4H-SiC in P63mc, Si on C's site next to interstitial C, 4H polytype, charge +1, spin 1/2, on the quasi-cubic site of C, about Cs symmetry, nucleus: C with 1 C at 1.43 Å and 3 Si at 1.81 to 1.85 Å, 1.43 Å from the atom with the most spin
functional: HSE06
remark: this charge is never the stable one
A(¹³C) principal value (smallest in magnitude): -0.15 MHz
principal ¹³C hyperfine coupling constant of intermediate magnitude: -19.9 MHz
principal ¹³C hyperfine coupling constant of largest magnitude: -22.9 MHz
part of the ¹³C hyperfine constant a_iso due to core-electron spin polarization: -6.03 MHz